{"compound": "Mg2CuAu4", "space_group": "I4/mmm", "method": "DFT-r2SCAN", "mean Bader charge (Mg) [e]": 1.62, "mean Bader charge (Cu) [e]": 0.04, "mean Bader charge (Au) [e]": -0.82}